Computed values

With DFT-PBEsol, we obtain for an Y_K^{0} center (site 2 of 2) in K2YBiS4 [#10] (32-atom host supercell, chemical potentials taken from the elemental phases) a formation energy of 1.27 eV. With DFT-r2SCAN, we obtain for BiAsSe(110) surface [#62] (film 5.2 angstroms in thickness) an electron affinity of 3.23 eV. With DFT-r2SCAN, we obtain for a Va_F^{0} center in Fr2AgGaF6 [#225] (supercell size: 30 atoms) a mean outward shift of the defect site's first shell of neighbours of 0.096 Å and a largest shift of a host atom of 0.642 Å. With DFT-r2SCAN, we obtain for a Nb_Sc^{0} center (site 2 of 2) in Sc3TaNb2C6 [#12] (36-atom host supercell, chemical potentials taken from the elemental phases) a formation energy of -0.11 eV. With BLYP+D3, we obtain for a Va_Cd^{0} center (6-fold site) in CdZnSiO4 [#8] (supercell size: 28 atoms) (remark: doubtful) a net spin moment of the cell of 1.922 μB. Calculations on Sc2CoGa [Fm-3m] with r2SCAN+rVV10 (remark: not the ground state; doubtful: the average over energy may be far from the value at the Fermi level itself, and can even change the other way) yield a density of states within about 0.4 eV of the Fermi level of 0.461 states/eV per atom. With HSE06+D3(BJ), we obtain for a Se_Br center in ScIBr [#11] (1/8 substitution) (remark: doubtful: the cells may differ in a second way, such as a distortion that only some of them made, so their differences needn't come from the stated change) a substitution energy of -0.82 eV. With rVV10, we obtain for VPt3S3Se5 [#8] a magnetic moment of 0.09 μB/atom. With PET-OMat-S (machine-learned potential), we obtain for a neutral H interstitial in YCuS2 [P21/c] (32-atom cell, from the pure elements) a formation energy of 1.15 eV. With DFT (LDA), we obtain for Sc2InSe [#166] a density of states within about 0.2 eV of the Fermi level of 0.581 states/eV per atom and a mean Fermi velocity of 3.674 10⁵ m/s. With WC, we obtain for a Va_O^{0} center in Ta2VO6 [#162] (supercell size: 27 atoms) a net spin moment of the cell of 9 μB and a largest spin moment on one atom of 2.438 μB. Calculations on a neutral Se vacancy in YSeF [Pnma] (24-atom cell, from the pure elements) with DFT-r2SCAN (remark: doubtful: it includes the strain energy of another functional's geometry) yield a formation energy of 4.84 eV.